First-principles data

| formula | space group | system | method | remark | result |
|---|---|---|---|---|---|
| Cu₃GeO₄ | I4̄2m | - | r²SCAN+rVV10 | - | net magnetization 0.13 μB per atom |
| Ca₆AlFeO₂ | Fm3̄m | - | LDA | - | density of states within about 0.2 eV of the Fermi energy 1.294 states/eV per atom; spin polarisation near the Fermi level -59.94 %; largest atomic spin magnetic moment 2.533 μB |
| ordered GaTe₀.₂₅Se₀.₇₅ | Cm | +2.4% uniaxial strain along [010] | vdW-DF-C09 | doubtful: the differences between the cells may be largely numerical noise or rounding | CBM effective mass 0.11 m0 |
| Bi₂Se₃ (bismuth triselenide) | P3̄m1 | - | rev-vdW-DF2 | - | elastic stiffness constant C13 17.69 GPa; elastic stiffness constant C33 36.71 GPa; elastic stiffness constant C44 8.54 GPa; Poisson's ratio (Voigt–Reuss–Hill average) 0.302 |
| YAgSe2 | C2/m | +3% biaxial strain in the (100) plane | GLLB-SC | - | CBM effective mass 0.23 m0 |
| Y₂MnCuSi₄ | Amm2 | on the lattice of La2MnCuSi4 | PBEsol | - | mean nearest-neighbour (NN) spacing 2.520 angstrom; mean distance between the Y site and its first-shell neighbors 3.200 angstrom |
| Cd2Hg3ZnSe6 | Cm | at 4 GPa | PBEsol | - | mean atomic volume 25.9 Å³/atom |
| BaRhO₆I | P312 | - | RPA@r²SCAN | - | formation energy from the elements -1.27 eV/atom |